Computed values

orthorhombic indium monochloride (Cmcm, No. 63), +0.75% biaxial strain in the (001) plane; PBEsol (remark: doubtful); one-third of the trace of the high-frequency dielectric tensor 7.238; zero-frequency electronic refractive index (directional average) 2.690
tetragonal IrTaV₂ (P4₂/mmc, No. 131); PBEsol; bulk resistivity at room temperature 34 μΩ-cm
Y2PdZnO6 (R-3); TASK; CBM effective mass 2.33 m0
orthorhombic Ag₂AlCa₂ (Immm, No. 71); PET-OMAD-S (machine-learned potential); bulk modulus B_0 51 GPa
rhombohedral C₇GeSi₆ (R3m, No. 160); TASK; hole conductivity effective mass (directional harmonic mean) 0.570 m0
tetragonal diantimony tritelluride (I4₁md, No. 109); PBEsol; lowest Γ-point phonon frequency excluding acoustic modes (imaginary reported as negative) -47.66 cm-1
monoclinic Au₃NbSSe₂Te (Cm, No. 8); HSE06; calculated band-gap energy 1.3 eV
tetragonal AuIn₂Zr (P4/mmm, No. 123); SCAN; cell volume per atom 20 Å3/atom
Ca6ZrSe8 (Fm-3m), +2.4% biaxial strain in the (111) plane; HISS; calculated direct band gap 2.858 eV
ZnIn2SnO6 (R-3); SCAN+rVV10; formation energy -1.8 eV/atom
rhombohedral BaHfP₂ (R-3m, No. 166); vdW-DF-C09; lowest Γ-point phonon frequency excluding acoustic modes (imaginary reported as negative) 89.43 cm-1
tetragonal F₆InNaTl₂ (I4/m, No. 87); TASK; CBM effective mass 0.63 m0